Simulation summary

At the DD-PBE0 on HSE06 geometries level, substitutional Tc on the Zr site (TcZr) in m-ZrO₂ (charge +2, spin 1/2, about C1 symmetry, nucleus: Zr with 7 O at 2.04 to 2.27 Å, 3.44 Å from the atom with the most spin) shows an integrated spin magnetization in the atom's Voronoi volume of 0.005 electrons. At the HSE06 hybrid DFT level, a Be–vacancy defect pair (BeB–VN) in h-BN (P6₃/mmc) (at the measured lattice, charge +1, spin 1/2, about Cs symmetry, nucleus: B with 3 N at 1.42 to 1.45 Å, 2.53 Å from the atom with the most spin) (remark: this charge is never the stable one; in a test radical the isotropic part was over 25% off the all-electron value) shows an a_iso(¹¹B) of 25.3 MHz and a dipolar hyperfine coupling T of ¹¹B (A∥ = a_iso + 2T) of 1.58 MHz. At the HSE06 on r2SCAN geometries level, a Ga atom (bonded to 4 O; 3.22 Å from the defect) at an O vacancy holding two H (charge 0; as two H on metals; the missing O was bonded to 1 In and 2 Ga; nearest metals Ga at 2.0 Å, In at 2.1 Å, Ga at 2.5 Å, In at 3.0 Å and Ga at 3.4 Å) in amorphous indium gallium zinc oxide with an atomic ratio of In:Ga:Zn = 2:3:1 (remark: such values missed their lab check; a learned potential made the glass) shows a quadrupole interaction constant C_Q of the ⁷¹Ga nucleus of -20.8 MHz. According to transition-state theory with Eckart tunneling on ωB97M-V//ωB97X-D3(BJ), the protolytic cleavage of a ligand from ScCl₃ by CH₃C(O)OH yielding Sc(CH₃C(O)O)Cl₂ and HCl in the gas phase (remark: this method missed its lab check on rates; in ωB97M-V at 300 °C it's limited by collisions, so only an upper bound; overstated, as the saddle lies below the reactants) has a log10 rate constant (cm3 molecule-1 s-1, 100 °C, high-P limit) of -9.5, a log10 rate constant (cm3 molecule-1 s-1, 200 °C, high-P limit) of -9.4, a log10 rate constant (cm3 molecule-1 s-1, 300 °C, high-P limit) of -9.4 and a log10 rate constant (cm3 molecule-1 s-1, 400 °C, high-P limit) of -9.4. According to r2SCAN+rVV10, polar orthorhombic ZrO₂ with Ce substituting for 12.5% of the cations (epitaxially strained to the (111) plane of the polar phase at -2% biaxial strain, in its own lowest-energy orientation, single Zr₂₈Ce₄O₆₄ SQS) has a volume/cation of 34.18 Å^3 and an average in-plane normal stress, (σ1 + σ2)/2, tension positive of -7.1 GPa. According to rev-vdW-DF2//r2SCAN+rVV10, the etch step (*O)Si(CH3)3 + HF(g) + H2O(g) → (*O)SiF(CH3)2 + CH4(g) + H2O(g) (HF replacing CH3, with H2O as the proton's relay) on (101) surface of α-cristobalite SiO₂ bearing 2.4 trimethylsiloxy and 2.4 OH groups per nm² (1.63 nm² slab cell) (remark: r2SCAN+rVV10 missed its lab check on barriers; a higher saddle may lie on the way) has an intrinsic barrier from the adsorbed state of 2.45 eV, a transition state energy with respect to the separated reactants of 1.07 eV and a transition-state energy relative to the adsorbed products of 3.32 eV. At the ωB97M-V/SMD//B3LYP-D4 level, the intermediate in the aqueous cleavage of the Si-O bond of Si(NH2)3-OSiH3 (a cluster model of silicon oxynitride) by OH⁻ with N(CH3)4⁺ (3 further explicit waters, etchant at 1 mol/L, its parts already together, associative path; at this point: adduct) shows a bond order (Wiberg) of the Si–O linkage to the departing fragment of 0.50, an IAO-derived charge of the silicon center of 1.73 e and an IAO partial charge of the leaving oxygen atom of -1.04 e. According to r2SCAN on r2SCAN+rVV10 geometries, an I atom (in BI; bonded to B) of reacted BI3 (split into BI (on Cu) and 2 × I (on Cu)) on clean Cu(111) (θ = 1.14 nm⁻²) (remark: other products may be lower) has a ground-state partial charge on I from Bader analysis of -0.26 e, a Bader charge on core-ionised I, counting the hole's positive charge of 0.02 e and a Bader electrons gained by the adsorbate upon core-hole creation (overestimates the charge transfer) of 0.88. According to RPBE on r2SCAN geometries, vacancy-assisted Ga migration in hexagonal TaN (P6̄2m) (substitutional on the Ta site, paired with V_Ta) (remark: the same calculation in r2SCAN missed its lab check; may not be converged with the cell's size) has an activation energy of diffusion at a fixed vacancy concentration of 4.32 eV. At the r2SCAN-D4//ωB97X-D3(BJ) level, the gas-phase dissociative electron attachment e⁻ + MgCp2(OH2) → MgCp2⁻ + H2O (remark: not checked against measurements) shows an Eth (thermochemical, 0 K) of 0.51 eV. At the r2SCAN meta-GGA level, AlN with dual cation substitution by Ca (8.33%) and Sn (8.33%) in the layered-hexagonal (h-BN-type) phase, layers held planar (relaxed lattice parameters and positions (zero stress), one Al₄₀Ca₄Sn₄N₄₈ SQS, no configurational averaging) (remark: not checked against measurements) shows an a lattice parameter of 3.381 Å and a lattice constant c of 4.303 Å. At the r2SCAN with HSE06 band edges level, substitutional Pd on the Si site (PdSi) in orthorhombic Si₂CN₄ (Aea2) (remark: a charge may not be stable; the carriers may be the host's own; a further charge may be stable) shows a lowest stable charge state of -4 e. According to optB88-vdW//rev-vdW-DF2, CH₃CH₂I* → CH₃CHI* + H* on Ru(0001) already carrying 9.8 × 10¹⁴ CO/cm² (slab cell with a surface area of 1.02 nm²) (remark: the same calculation in rev-vdW-DF2 missed its lab check on clean surfaces' barriers; the clean surface's value is doubtful; further bonds break past the saddle) has a difference in gas-referenced transition-state energy between the covered and clean surfaces (covered − clean) of 1.11 eV. According to r2SCAN on HSE06 geometries, a Zn–vacancy defect pair (ZnAl–VAl) in 2H-AlN (charge 0, spin 1, about Cs symmetry, nucleus: Al with 4 N at 1.87 to 1.88 Å, 5.11 Å from the atom with the most spin, mean of 2 alike) (remark: the ground state is unsure; may be spin-contaminated; the isotropic part lacks core polarization) has a ²⁷Al isotropic hyperfine coupling constant of -15.0 MHz and a b(²⁷Al) = (A∥ − A_iso)/2 of 0.53 MHz. According to r2SCAN with a full core hole, an O atom (neighbours Ga at 1.84 Å (which has 4 O), Zn at 1.95 Å (4 O), Zn at 1.97 Å (5 O), Zn at 2.35 Å (5 O)) in amorphous indium gallium zinc oxide with an atomic ratio of In:Ga:Zn = 1:3:6 (sample 5, generated by quenching, no defect introduced, smeared by 1 eV, energy axis anchored to the peak position measured for ZnO) (remark: not checked against measurements; a learned potential made the glass) has an absolute height of the 1st of 3 peaks in the oxygen K-edge absorption spectrum of 1.59 Mb, an O K-edge XAS intensity at the top of peak 2 of 3 (as a cross section) of 0.49 Mb and a photoabsorption cross-section σ at the 3rd of 3 O K-edge peaks of 0.37 Mb. According to LAK on r2SCAN geometries, an O atom (bonded to 2 Ga and 1 Zn; 2.89 Å from the defect) at an O vacancy (charge 0; the missing O was bonded to 1 Ga and 2 Zn; nearest metals Zn at 1.4 Å, Ga at 1.7 Å, Zn at 1.9 Å, Ga at 3.1 Å and Ga at 3.4 Å) in amorphous Ga-Zn-O with Ga:Zn = 1:1 (remark: such values missed their lab check; a learned potential made the glass) has a ¹⁷O NMR quadrupolar coupling parameter C_Q of 4.20 MHz. According to r2SCAN meta-GGA, a W–O defect pair (W_In–Oᵢ) in c-In₂O₃ (charge +1, C1 symmetry, local vibrational mode: the highest of 5, mainly a stretch of W-O) (remark: its lab check passed, but had no case like this) has an ω_harm of 854 cm⁻¹, a harmonic LVM frequency with the defect's ¹⁶O replaced by ¹⁸O of 829 cm⁻¹ and a harmonic vibrational frequency with one ¹⁶O atom 2.39 Å from the defect's O replaced by ¹⁸O of 845 cm⁻¹. According to LAK on r2SCAN geometries, an O atom (bonded to 1 In and 3 Zn at 1.89 to 2.16 Å) in amorphous In-Zn-O with In:Zn = 1:5 (quenched structure 4, no defects) (remark: such values missed their lab check; a learned potential made the glass) has a ¹⁷O NMR quadrupolar coupling parameter C_Q of 2.11 MHz. According to r2SCAN with semicore states, a Zn atom (bonded to 4 O at 1.93 to 2.02 Å) in amorphous In-Ga-Zn oxide (In:Ga:Zn = 1:1:4) (defect-free, quenched sample 6) (remark: such values missed their lab check; a learned potential made the glass) has a nuclear quadrupole coupling constant C_Q of ⁶⁷Zn of 12.5 MHz. According to r2SCAN meta-GGA, a Ga atom (bonded to 4 O; 3.83 Å from the defect) at an O vacancy holding one H (charge +1; as H on metal; the missing O was bonded to 2 In and 2 Zn; nearest metals Zn at 2.0 Å, In at 2.1 Å, In at 2.1 Å, Ga at 3.7 Å and Ga at 3.7 Å) in amorphous indium gallium zinc oxide with an atomic ratio of In:Ga:Zn = 5:1:6 (remark: not checked against measurements; a learned potential made the glass; includes a lasting rearrangement of the glass; without the cell's charged background, about 0.2 eV higher per unit of positive charge; with the core hole its sign may differ) has a Ga 1s binding energy shift without final-state effects, relative to the Ga average in the defect-free film of 0.18 eV and a Ga 1s binding energy shift in the initial-state approximation, relative to the same atom without the defect of 0.21 eV. At the DFT (PBEsol) level, HfO₂ (polar orthorhombic, No. 29) doped with Ca and W on 3.12% and 3.12% of the cation sites respectively (mechanically free, single Hf₃₀CaWO₆₄ SQS, monodomain, long axis as 1, polarization as 3, sign of P taken from the fluorite reference) (remark: not checked against measurements) shows a piezoelectric constant e33 of -1.36 C/m2, a piezoelectric constant e31 of -1.84 C/m2, a piezoelectric constant e32 of -1.44 C/m2, a piezoelectric constant e15 of -0.26 C/m2 and a piezoelectric constant e24 of 0.68 C/m2. At the r2SCAN with semicore states level, an O atom (bonded to 1 Ga and 3 Zn at 1.91 to 2.08 Å) in amorphous indium gallium zinc oxide with an atomic ratio of In:Ga:Zn = 2:1:2 (quenched structure 7, no defects) (remark: such values missed their lab check; a learned potential made the glass) shows a ¹⁷O NMR quadrupolar coupling parameter C_Q of -2.49 MHz. According to DD-r2SCAN, a La–Na defect pair (LaCa–NaCa) in alpha-CaF₂ (most stable configuration of each charge state) (remark: not checked against measurements) has an acceptor ionization energy (0/-1) of 11.53 eV, a d(ET − EV)/dp, 0/-1 level of 29 meV/GPa and a pressure coefficient of the energy separation from the (0/-1) level up to the CBM of 42 meV/GPa. At the r2SCAN on HSE06 geometries level, a Mg–Ti defect pair (MgHf–TiHf) in ordered Hf₀.₅Zr₀.₅O₂ (Pc) (polar orthorhombic phase, Hf and Zr in alternate (001) planes, charge -1, spin 1/2, about C1 symmetry, nucleus: Zr with 7 O at 2.03 to 2.29 Å, 2.29 Å from the atom with the most spin) (remark: this charge is never the stable one) shows a CQ(⁹¹Zr) of -40.6 MHz and an integrated spin magnetization in the atom's Voronoi volume of -0.011 electrons. According to HSE06 hybrid DFT, substitutional Sc on the Si site next to substitutional vanadium on the Si site in 4H-SiC (most stable configuration of each charge state) (remark: not checked against measurements) has a lowest principal elastic dipole moment at charge 0 (positive sign: defect expands the lattice) of 10.1 eV, a second-largest principal component of the elastic dipole tensor for charge state 0 (positive if the defect expands the lattice) of 18.6 eV and a maximum eigenvalue of the elastic dipole tensor Pij for q = 0 (positive = expansive) of 20.5 eV. According to TASK on r2SCAN geometries, S-doped GaP (F-43m, 6.25% of P sites substituted, 1.5×10²¹ cm⁻³) (neutral dopants in a periodic supercell, undoped r2SCAN lattice parameters, without SOC) (remark: the same calculation in HSE06 missed its lab check) has a calculated energy gap change of the dopant-free host with an equal number of excess electrons in a homogeneous neutralizing background of -0.051 eV. According to harmonic transition-state theory on RPBE//rev-vdW-DF2, the reaction H2* → 2 H* on Al-terminated γ-TiAl(110) precovered with 7.3 I per nm² (slab cell with a surface area of 1.37 nm²) (remark: the surface itself rearranges; the layer rearranges into a lower form than its reference; an adsorbed state may be short-lived; counts from the reactant's rearranged layer; the search may have missed a lower arrangement of the layer; may include a further rebuilding of the surface; the saddle is mainly another motion than the bond's breaking) has a log₁₀ of the forward rate constant kf (s⁻¹) at 200 °C of -0.7, a log₁₀ of the forward rate constant kf (s⁻¹) at 300 °C of 1.2, a log₁₀ of the forward rate constant kf (s⁻¹) at 400 °C of 2.5 and a log₁₀(k_−1/s⁻¹), reverse step, per site with θ = 1 for each reacting adsorbate, T = 300 °C of -7.9. According to r2SCAN meta-GGA, interstitial Ga diffusion in hexagonal ZrB₂ (P6/mmm) (remark: not checked against measurements; may not be converged with the cell's size; a lower path may be missing) has a transition-state solution energy of Ga, highest saddle, vs. elemental bulk Ga of 12.58 eV. At the binary-encounter-Bethe (BEB) theory on G0W0 levels//ωB97X-D3(BJ) level, gaseous AlCl2(NC4H8) (name: dichloro(pyrrolidino)aluminium) (remark: not checked against measurements) shows a total electron impact ionisation cross-section at 70 eV of 22.4 Å², a total electron impact ionisation cross-section at 100 eV of 21.6 Å², a total electron impact ionisation cross-section at 200 eV of 16.8 Å², a total electron impact ionisation cross-section at 500 eV of 9.71 Å² and a total electron impact ionisation cross-section at 1000 eV of 5.84 Å². At the r2SCAN meta-GGA level, the Se vacancy at the undissociated screw dislocation in cubic ZnSe (F4̄3m) (b = 1/2⟨110⟩, u = ⟨110⟩, minimum-energy core found, linear defect density of one per 16.0 Å) shows a core-centre distance of the minimum-energy site, charge +2 of 4.0 Å and a Voronoi excess volume, before segregation, of its most favourable core site at charge +2 of -2.4 %. According to r2SCAN+rVV10//rev-vdW-DF2, gaseous Al2(C6H14NO)2(Me)4 in the saturated vapor over solid Al2(C6H14NO)2(Me)4 (C6H14NO has SMILES CC(C)N([O-])C(C)C) (molecular crystal, space group P-1, 1 formula unit per primitive cell) (remark: the same calculation in rev-vdW-DF2 missed its lab check on differences between like compounds; melting and decomposition are ignored; a very soft mode may overstate the entropy and pressure) has an amount fraction at the temperature at which the equilibrium vapour pressure is 1 Torr of 1. At the ωB97M-V/SMD//B3LYP-D4 with no outer waters level, the aqueous conversion of [Hf(C6H12NO3)(OH)(H2O)2] (capped octahedral, singlet, ligand bound by 3 alcohol O and 1 amine N) to [Hf(C6H12NO3)(OH)(H2O)] (octahedral, singlet, ligand bound by 3 alcohol O and 1 amine N) (balanced by liquid water; ligand, in any protonation state: triethanolamine) (remark: not checked against measurements) shows a standard-state Gibbs free energy change (25 °C) of 1.9 kJ mol⁻¹.